Simulation summary

## TiPd8(110) surface (I4/mmm), slab: large
the study of adsorption in HSE06+D4 (starting from r2SCAN's structures) results
adsorption energy of O by HSE06+D4: 1.31 eV
adsorption energy of CO by HSE06+D4: -1.97 eV
adsorption energy of O less that of CO by HSE06+D4: 3.28 eV